First-principles data

## Ta(110) bearing 7.3 terrace F per nm², etch step *TaOF + *F → TaOF2(g) (the Ta is an adatom, and takes F from the terrace), 1.23 nm² supercell
r2SCAN+rVV10 results
Ta-F distance at the transition state (a bond that the reaction forms): 2.48 Å
Ta-F distance at the transition state (a bond that the reaction breaks, shorter of two): 2.79 Å
Ta-F distance at the transition state (a bond that the reaction breaks, longer of two): 3.11 Å
lower bound on the transition state's imaginary frequency: 212 cm-1